DFT results

* RbBa3O2 [Cmcm]: r²SCAN, for the best-conducting or the mean polarisation lowest plasmon resonance energy (max-conductivity or avg. polarization) 2.05 eV
* Li5ZnSi2 [I-42d]: r²SCAN, for the best-conducting or the mean polarisation lowest plasmon resonance energy (max-conductivity or avg. polarization) 1.64 eV
* Sn2PSe [R-3m]: r²SCAN, for the best-conducting or the mean polarisation lowest plasmon resonance energy (max-conductivity or avg. polarization) 1.14 eV
* InSb10Te [P3m1]: r²SCAN+rVV10, for the best-conducting or the mean polarisation (remark: above a zero of ε1 at 0.26 eV that is too damped to count) lowest plasmon resonance energy (max-conductivity or avg. polarization) 15.26 eV